DFT results

1. Al3C2Mn4 (space group P4/mmm, #123): PBE volume 10.2 Å³/atom